Computed values

compound, system, functional, remark, energy referenced to the wurtzite polymorph [meV per formula unit]
NaCl-type AlN with 2.08% Li and 4.17% Ti substitution on the cation sublattice, "zero stress, one Al45Ti2LiN48 special quasirandom structure (SQS)", GGA-PBEsol, the same calculation in r2SCAN+rVV10 missed its lab check, 159.0
"Ca-Sn co-doped h-BN-like AlN (4.17% Ca, 4.17% Sn of cation sites), constrained to be planar", "zero stress, one Al44Ca2Sn2N48 special quasirandom structure (SQS)", r2SCAN meta-GGA, not checked against measurements, 242.8